DFT results

formula	space group	functional	net spin moment [μB per atom]
Co2Ge3O8	R-3m	r2SCAN+U	0.0
Li<sub>2</sub>BO<sub>2</sub>F	#26	r2SCAN	0.0
NbThN<sub>3</sub>	#161	r2SCAN	0.0
Ga5As3Te3	P31m	PBE	0.0
NaClO<sub>4</sub>	#215	r2SCAN	0.0
CaBaSiO<sub>4</sub>	#156	PBE	0.0
LiLuZnAs2	P3m1	r2SCAN+rVV10	0.0
La2C2Te	C2/m	r2SCAN	0.0
Mg<sub>3</sub>La<sub>5</sub>	#65	PBE	0.0
Ba3UO6	R-3	PBE	0.0
ScN	#63	PBE	0.0
P<sub>2</sub>H<sub>4</sub>O<sub>2</sub>F<sub>2</sub>	#67	r2SCAN+rVV10	0.0
H<sub>5</sub>O<sub>2</sub>Cl	#10	optB86b-vdW	0.0
PbMg(TeO$_{3}$)$_{2}$	R$\bar{3}$	r2SCAN	0.0
Ru<sub>2</sub>Mo<sub>3</sub>B<sub>2</sub>C<sub>2</sub>	#160	r2SCAN	0.0
double perovskite ScBa<sub>2</sub>SbO<sub>6</sub>	-	r2SCAN	0.0
β-pyrochlore Os<sub>2</sub>CsO<sub>6</sub>	-	r2SCAN	0.0
CuNiO2	C2	r2SCAN	0.0
BaFeBO4	P31c	r2SCAN+U	0.0
LuAsOBr	#164	r2SCAN	0.0
Ge<sub>2</sub>ON<sub>2</sub>	#36	r2SCANh	0.0
BeMg<sub>2</sub>P<sub>2</sub>	#115	LAK	0.0
Li2NiFe2O5	C2/c	r2SCAN+U	0.0
ordered CoI<sub>0.5</sub>Br<sub>1.5</sub>	#17	r2SCAN	0.0